With rev-vdW-DF2, we obtain for a freestanding sheet of WS2 (tungsten sulfide) [Pmn21, #31] (1 layer thick) (remark: doubtful: it includes the strain energy of another functional's geometry) an enthalpy of formation of -0.74 eV per atom.

Calculations on Sn3GeS6Se2 [P1, #1] with r2SCAN+D3(BJ) yield an enthalpy of formation of -0.46 eV per atom.

Calculations on ordered Zr0.75Ti0.25Se2 [Pmm2, #25] with PBE+D3(BJ) yield an enthalpy of formation of -1.14 eV per atom.

Calculations on VNbO4 [P-421m] with DFT-LDA (remark: doubtful: it includes the strain energy of another functional's geometry) yield an enthalpy of formation of -2.93 eV per atom.

Calculations on a freestanding sheet of HfZr3S2Se4Te2 with r2SCAN+rVV10 (remark: doubtful: it includes the strain energy of another functional's geometry) yield an enthalpy of formation of -1.43 eV per atom.

With PBEsol+D3(BJ), we obtain for Mg2HgZn2Te5 (magnesium mercury zinc telluride) [R3m, #160] an enthalpy of formation of -0.35 eV per atom.

With DFT (PBE), we obtain for ThCr2Si2-type BaNi2As2 (remark: doubtful: it includes the strain energy of another functional's geometry) an enthalpy of formation of -0.63 eV per atom.

With DFT (PBEsol), we obtain for HfSnO4 (hafnium tin oxide) [Cmmm, #65] (remark: doubtful: it includes the strain energy of another functional's geometry) an enthalpy of formation of -2.69 eV per atom.